## WYB4 (Pbam)
r²SCAN + spin-orbit coupling results
remark: The undoped crystal's own electrons and holes change the coefficient by 10 μV/K or more up to 10¹⁸ per cm³ at 300 K, up to 10¹⁹ at 600 K and up to 10²⁰ at 900 K, and the second set's often at heavier doping and lower temperature too. Those values, of which some even have their sign reversed, hang on the gap, and on giving electrons and holes the same relaxation time. r2SCAN usually makes a gap too narrow. HSE06 gives these bands a gap of 0.44 eV
σ/τ (undoped, 300 K): 0.021 ×10¹⁸ per Ω m s
σ/τ (undoped, 600 K): 0.95 ×10¹⁸ per Ω m s
σ/τ (undoped, 900 K): 4.2 ×10¹⁸ per Ω m s

## Bi2Sr3BaO (I4mm)
HSE06 + spin-orbit coupling results
σ/τ (undoped, 600 K): 0.0050 ×10¹⁸ per Ω m s
σ/τ (undoped, 900 K): 0.075 ×10¹⁸ per Ω m s